formula, case, theory, remark, result
Ga dangling bond (backed by three N) with added F near the interface of SiO2 on the polar faces of Al0.25Ga0.75N, "cation-polar (0001) Al0.25Ga0.75N/SiO2 interface #1, site 0.6 Å into Al0.25Ga0.75N", HSE06 hybrid DFT, "one site in one model; the site was built around H, so may be tight; a lower structure may be missing; the passivant also bonds to other atoms; not checked against measurements", "dissociation energy for release of a free F atom, defect charge q = 0 in both initial and final states 5.34 eV; E_bind(F) (relative to the isolated atom, ε_F at the VBM of Al0.25Ga0.75N, positive if exothermic) 2.26 eV; E_b vs. free F atom (E_F = E_v + E_g/2 in Al0.25Ga0.75N, > 0 if bound) 4.12 eV; F binding energy relative to the gas-phase atom (positive when bound, electron chemical potential at the Al0.25Ga0.75N CBM) 5.34 eV"
defect complex of an oxygen vacancy and an added fluorine atom near the a-SiO2/a-InGaZnO4 heterointerface, "a-InGaZnO4 side of interface 1, d = 2.2 Å", HSE06 hybrid DFT, one site in one model; not checked against measurements, "dissociation energy for release of a free F atom, defect charge q = +1 in both initial and final states 6.04 eV; binding energy E_b referenced to an isolated F atom, positive for a bound state, for the Fermi level at the conduction band minimum of amorphous InGaZnO4 5.29 eV"
O vacancy with added F near the interface of Al2O3 on Al0.25Ga0.75N(0001), "interface 1, Al0.25Ga0.75N (0001) (Ga face)/amorphous Al2O3, d = 0.8 Å into the Al2O3", HSE06 hybrid DFT, one site in one model; not checked against measurements, "dissociation energy for release of a free F atom, defect charge q = +1 in both initial and final states 6.41 eV; F binding energy relative to the gas-phase atom (positive when bound, electron chemical potential at the Al0.25Ga0.75N CBM) 5.01 eV"
F-decorated O vacancy close to the interface of HfO2 on Si(001), "0.3 Å into the amorphous HfO2 from interface 1, the upper (001) face of Si against HfO2", HISS, one site in one model; the defect moves or rebonds away from this site; a nearby site is lower; not checked against measurements, "dissociation energy for release of a free F atom, defect charge q = 0 in both initial and final states 4.16 eV; binding energy referenced to a single F atom in vacuum (p-type limit with E_F at the Si VBM, positive for exothermic binding) 5.99 eV; fluorine binding energy referenced to the free atom for a Fermi level in the middle of the silicon band gap (positive when bound) 5.29 eV; energy required to remove F as a free atom with E_F at the bottom of the Si conduction band 4.58 eV"
C dangling bond with three Si neighbors and an added F atom near the 4H-SiC(0001)/Al2O3 interface, "1.1 Å deep in 4H-SiC, interface 2, C-face (000-1) 4H-SiC/Al2O3", HISS, "one site in one model; the site was built around H, so may be tight; a lower structure may be missing; the passivant also bonds to other atoms; not checked against measurements", "dissociation energy for release of a free F atom, defect charge q = 0 in both initial and final states 3.41 eV; F binding energy E_B w.r.t. the free atom in the p-type limit (E_F at the VBM of 4H-SiC, positive means bound) 3.41 eV; binding energy relative to an isolated F atom with the Fermi level at midgap of 4H-SiC (positive = bound) 3.28 eV; E_b vs. free F atom (E_F = E_c of 4H-SiC, > 0 if bound) 1.44 eV"
F added to a threefold-coordinated C atom (bonded to three Si) near the interface of SiO2 with the polar surfaces of 4H-SiC, "1.0 Å deep in 4H-SiC, interface 2, C-face (000-1) 4H-SiC/SiO2", HSE06 hybrid DFT, "one site in one model; the site was built around H, so may be tight; a lower structure may be missing; not checked against measurements", "dissociation energy for release of a free F atom, defect charge q = 0 in both initial and final states 3.76 eV; F binding energy E_B w.r.t. the free atom in the p-type limit (E_F at the VBM of 4H-SiC, positive means bound) 3.76 eV; binding energy relative to an isolated F atom with the Fermi level at midgap of 4H-SiC (positive = bound) 3.76 eV; E_b vs. free F atom (E_F = E_c of 4H-SiC, > 0 if bound) 2.39 eV"
defect complex of an oxygen vacancy and an added fluorine atom near the a-HfO2/a-InGaZn4O7 heterointerface, "a-HfO2 side of interface 1, d = 5.4 Å", HSE06 hybrid DFT, one site in one model; the defect moves or rebonds away from this site; a lower structure may be missing; not checked against measurements, "energy required to remove the F atom to a free atom, with the Fermi level at the VBM of amorphous InGaZn4O7 1.46 eV; energy gain on capture of a free F atom (positive if bound), Fermi level at the centre of the a-InGaZn4O7 gap 2.70 eV; binding energy E_b referenced to an isolated F atom, positive for a bound state, for the Fermi level at the conduction band minimum of amorphous InGaZn4O7 3.93 eV"
an O vacancy with added F near the interface of amorphous Al2O3 on bixbyite In2O3(001), 7.3 Å into the bixbyite In2O3 from interface 1, HSE06 hybrid DFT, one site in one model; not checked against measurements, "dissociation energy for release of a free F atom, defect charge q = +1 in both initial and final states 5.74 eV; energy needed to detach the bound F as a free atom when E_F lies at the bixbyite In2O3 valence band maximum (VBM) 3.09 eV; binding energy with respect to free atomic fluorine for a mid-gap Fermi level in bixbyite-type In2O3 (positive means favourable) 4.39 eV; F binding energy relative to the gas-phase atom (positive when bound, electron chemical potential at the CBM of bixbyite In2O3) 5.69 eV"
Si dangling bond (backed by two N and one O) with added F near the interface of Si4O5N2 on Si(001), "a-Si4O5N2 side of interface 1, d = 1.9 Å", r2SCAN meta-GGA, "one site in one model; the site was built around H, so may be tight; a lower structure may be missing; not checked against measurements", "dissociation energy for release of a free F atom, defect charge q = 0 in both initial and final states 6.83 eV; binding energy referenced to a single F atom in vacuum (p-type limit with E_F at the Si VBM, positive for exothermic binding) 6.15 eV; fluorine binding energy referenced to the free atom for a Fermi level in the middle of the silicon band gap (positive when bound) 6.52 eV; energy required to remove F as a free atom with E_F at the bottom of the Si conduction band 6.83 eV"
"Si DB (back bonds: 2 Si, 1 O) + F near the Al2O3/Si(001) interface", "0.6 Å below the upper Al2O3/Si(001) interface (interface 1), in the Si", HSE06 hybrid DFT, "one site in one model; the site was built around H, so may be tight; a lower structure may be missing; not checked against measurements", "dissociation energy for release of a free F atom, defect charge q = 0 in both initial and final states 5.76 eV; binding energy referenced to a single F atom in vacuum (p-type limit with E_F at the Si VBM, positive for exothermic binding) 5.18 eV; fluorine binding energy referenced to the free atom for a Fermi level in the middle of the silicon band gap (positive when bound) 5.75 eV; energy required to remove F as a free atom with E_F at the bottom of the Si conduction band 5.58 eV"
defect complex of an oxygen vacancy and an added fluorine atom near the a-Al2O3/a-In3GaZn2O8 heterointerface, "a-Al2O3 side of interface 1, d = 5.2 Å", HSE06 hybrid DFT, one site in one model; not checked against measurements, "dissociation energy for release of a free F atom, defect charge q = +1 in both initial and final states 7.17 eV"
Si dangling bond (backed by two Si and one Ge) with added F near the interface of SiO2 on Si0.75Ge0.25(110) strained to Si, "0.9 Å deep in Si0.75Ge0.25, measured from interface 2", HSE06 hybrid DFT, "one site in one model; the site was built around H, so may be tight; a lower structure may be missing; not checked against measurements", "dissociation energy for release of a free F atom, defect charge q = 0 in both initial and final states 5.30 eV; E_bind(F) (relative to the isolated atom, ε_F at the VBM of Si0.75Ge0.25, positive if exothermic) 5.30 eV; E_b vs. free F atom (E_F = E_v + E_g/2 in Si0.75Ge0.25, > 0 if bound) 5.30 eV; F binding energy relative to the gas-phase atom (positive when bound, electron chemical potential at the Si0.75Ge0.25 CBM) 5.30 eV"